Compound  Space group  System  Theory  Remark  Conduction band minimum below the vacuum level [eV]
MgGa2Te4(101) slab  I-42m, tetragonal  thickness t = 21.4 Å  DFT-PBEsol  -  4.39
Ga3TeSeS  -  point defect Al_{Ga} (next to 1 Ga, 1 S and 2 Te) in a sheet, 16.7% Al doping  hybrid DFT (HSE06)  doubtful  3.45
CoO8Cl2  -  sheet  r2SCAN+rVV10  -  5.81
Ca2WO5(001) slab  C2, monoclinic  thickness t = 5.4 Å  DFT-PBEsol  -  2.11
ScInS2  -  (11-20) thin film, approximately 7 Å thick, indexed in the unit cell of the ordered structure  DFT-PBEsol  -  4.00
MgHN(110) slab  Ama2, orthorhombic  thickness t = 3.5 Å  hybrid DFT (HSE06)  -  2.11
MoSTe  Pmmn, orthorhombic  nanosheet, 1-layer-thick film  HSE06+D3  -  3.76
strontium zinc oxide(010) slab  Pnma, orthorhombic  thickness t = 6.6 Å  DFT-PBEsol  -  3.24
AgP3O8(110) slab  C2/m, monoclinic  thickness t = 8.2 Å  mBEEF  -  3.06
Ba2OHI  -  (100) thin film, ~12 Å thick, indexed on the ordered crystal's axes, outermost Ba replaced by Pb  TASK  -  0.80
MgInBr3(010) slab  Pnma, orthorhombic  thickness t = 5.9 Å  HSEsol  -  2.68
CaAuSb  -  (10-10) film, about 8 Å thick  WC  -  4.18
SnGeSiO6  P312  (11-20) surface, 9.6 Å film  DFT (LDA)  -  6.37
ZrSnTe4  Cmc2_1, orthorhombic  nanosheet, 1-layer-thick film  r2SCAN+rVV10  -  3.99
FeWO4Cl  P4/nmm  sheet, 1 layer  DFT (r2SCAN)  not the ground state  6.44
InSiTe3  -  neutral point defect V_{Te} in a sheet, periodic cell with 30 atoms  DFT-PBEsol  doubtful  4.36
NaFeO6I(11-20) slab  P312, trigonal  thickness t = 10.0 Å  PBEsol+U  -  6.40
MgCdTe2(010) slab  Cm, monoclinic  thickness t = 6.9 Å  BLYP  -  2.99
CdHgS2(11-20) slab  R3m, rhombohedral  thickness t = 6.2 Å  HSE06@PBE  -  4.19
Hf3S4Se2  P31m, trigonal  nanosheet, 1-layer-thick film  rVV10  -  5.11
AlAsSiS  P3m1, trigonal  nanosheet, 2-layer stack  r2SCAN+D4+SOC  doubtful  4.63
K2NiF4-type Ca2SiO4  I4/mmm  (100) surface, 3.6 Å film  hybrid DFT (HSE06)  -  1.20
Na2CdTiO4(100) slab  I-4, tetragonal  thickness t = 5.1 Å  DFT (r2SCAN)  -  2.44
Ba2ThS6(100) slab  P4_2/nmc, tetragonal  thickness t = 8.2 Å  hybrid DFT (HSE06)  -  3.11